Simulation summary

According to r2SCAN+rVV10, polar orthorhombic (Pca21) ZrO2 with Si on 6.25% of the cation sites ((001) film at -2% biaxial strain, one quasi-random Zr30Si2O64 cell) has an ECN of Si of 4.9, an average bond length of Si of 1.735 Å, an ECN of Zr of 6.5, an average bond length of Zr of 2.122 Å, an ECN of O of 3.1 and an average bond length of O of 2.075 Å. According to r2SCAN+rVV10, non-polar orthorhombic (Pbcn) HfO2 with Si on 6.25% of the cation sites, with the dopants filling adjacent cation planes in turn, normal to the polar phase's c axis (stress-free, Hf30Si2O64 cell) has an ECN of Si of 5.2, an average bond length of Si of 1.788 Å, an ECN of Hf of 5.8, an average bond length of Hf of 2.078 Å, an ECN of O of 2.8 and an average bond length of O of 2.045 Å. At the r2SCAN+rVV10 level, Si-doped t-Hf₀.₅Zr₀.₅O₂ (P42/nmc, 6.25% Si on cation sites) (clamped to the polar phase's (001) plane at -2% biaxial strain, in its own lowest orientation, one quasi-random Hf15Zr15Si2O64 cell) (remark: the tetragonal cell is distorted, and is tetragonal only on average) shows an ECN of Si of 4.0, an average bond length of Si of 1.665 Å, an ECN of Hf of 6.3, an average bond length of Hf of 2.113 Å, an ECN of Zr of 6.6 and an average bond length of Zr of 2.141 Å.